Calculated properties

According to r2SCAN, TiCu₂Au₂ (No. 12) has a 400–700 nm absorption cross section per volume of a sphere in water in the small-particle limit of 11 μm²/μm³ and a 700–1350 nm absorption cross section per volume of a sphere in water in the small-particle limit of 3.8 μm²/μm³.
At the r2SCAN level, Mg₅Zn₂Ga₅ (No. 12) shows a 400–700 nm absorption cross section per volume of a sphere in water in the small-particle limit of 7.4 μm²/μm³ and a 700–1350 nm absorption cross section per volume of a sphere in water in the small-particle limit of 2.7 μm²/μm³.
At the r2SCAN+U level, PbMnO3 (Pm-3m) shows a 400–700 nm absorption cross section per volume of a sphere in water in the small-particle limit of 8.9 μm²/μm³ and a 700–1350 nm absorption cross section per volume of a sphere in water in the small-particle limit of 21 μm²/μm³.
At the r2SCAN level, Mg₂Ag₃Ge (No. 194) shows a 400–700 nm absorption cross section per volume of a sphere in water in the small-particle limit of 13 μm²/μm³ and a 700–1350 nm absorption cross section per volume of a sphere in water in the small-particle limit of 3.5 μm²/μm³.
At the r2SCAN level, Sr₂Ag₃GaSn₄ (No. 115) shows a 400–700 nm absorption cross section per volume of a sphere in water in the small-particle limit of 16 μm²/μm³ and a 700–1350 nm absorption cross section per volume of a sphere in water in the small-particle limit of 5.8 μm²/μm³.
At the r2SCAN level, Mg₃Pt₃Al (No. 65) shows a 400–700 nm absorption cross section per volume of a sphere in water in the small-particle limit of 27 μm²/μm³ and a 700–1350 nm absorption cross section per volume of a sphere in water in the small-particle limit of 4.4 μm²/μm³.
At the r2SCAN level, Sc₃ZrN₃ (No. 217) shows a 400–700 nm absorption cross section per volume of a sphere in water in the small-particle limit of 24 μm²/μm³ and a 700–1350 nm absorption cross section per volume of a sphere in water in the small-particle limit of 10 μm²/μm³.
According to r2SCAN, CrNi₂Pt (No. 119) has a 400–700 nm absorption cross section per volume of a sphere in water in the small-particle limit of 11 μm²/μm³ and a 700–1350 nm absorption cross section per volume of a sphere in water in the small-particle limit of 3.7 μm²/μm³.
At the r2SCAN level, SrMg₃In (No. 11) shows a 400–700 nm absorption cross section per volume of a sphere in water in the small-particle limit of 15 μm²/μm³ and a 700–1350 nm absorption cross section per volume of a sphere in water in the small-particle limit of 5.7 μm²/μm³.
At the r2SCAN level, Sr₅AgAu₂ (No. 140) shows a 400–700 nm absorption cross section per volume of a sphere in water in the small-particle limit of 61 μm²/μm³ and a 700–1350 nm absorption cross section per volume of a sphere in water in the small-particle limit of 5.3 μm²/μm³.
According to r2SCAN, Sr₃PdP₄ (No. 71) has a 400–700 nm absorption cross section per volume of a sphere in water in the small-particle limit of 12 μm²/μm³ and a 700–1350 nm absorption cross section per volume of a sphere in water in the small-particle limit of 3.0 μm²/μm³.
At the r2SCAN level, Sc₃Zr₄Al (No. 71) shows a 400–700 nm absorption cross section per volume of a sphere in water in the small-particle limit of 14 μm²/μm³ and a 700–1350 nm absorption cross section per volume of a sphere in water in the small-particle limit of 5.1 μm²/μm³.
At the r2SCAN level, MnHfN₂ (No. 141) shows a 400–700 nm absorption cross section per volume of a sphere in water in the small-particle limit of 7.9 μm²/μm³ and a 700–1350 nm absorption cross section per volume of a sphere in water in the small-particle limit of 18 μm²/μm³.
At the r2SCAN level, Mg₃Ag₂Zn (No. 65) shows a 400–700 nm absorption cross section per volume of a sphere in water in the small-particle limit of 8.2 μm²/μm³ and a 700–1350 nm absorption cross section per volume of a sphere in water in the small-particle limit of 2.6 μm²/μm³.
According to r2SCAN, MnCu4 (I4/m) has a 400–700 nm absorption cross section per volume of a sphere in water in the small-particle limit of 18 μm²/μm³ and a 700–1350 nm absorption cross section per volume of a sphere in water in the small-particle limit of 6.4 μm²/μm³.
According to r2SCAN, Ba₃Zn₃Bi (No. 176) has a 400–700 nm absorption cross section per volume of a sphere in water in the small-particle limit of 21 μm²/μm³ and a 700–1350 nm absorption cross section per volume of a sphere in water in the small-particle limit of 7.6 μm²/μm³.